Substitutional Ga on the Hg site (site 1 of 2) in MgHg₃Se₄ (I-42m) (1-in-12 replacement) was studied in vdW-DF3-opt1, where its energy of substitution equals -0.47 eV.
Substitutional Ni on the Rh site in half-Heusler ScRhTe (1-in-8 replacement) was studied in DFT-HSE06 (remark: doubtful: it includes the strain energy of another functional's geometry), where its energy of substitution equals 2.01 eV.
Within DFT (LDA), substitutional Ag on the Hg site in MgHgZn₂Se₄ (Cm) (1-in-4 replacement) (remark: doubtful: it includes the strain energy of another functional's geometry) is found to have an energy of substitution of 0.84 eV.
Substitutional Zn on the Li site in Li₂MnBr₄ (Cmmm) (1-in-8 replacement) was studied in r2SCAN+rVV10, where its energy of substitution equals 3.60 eV.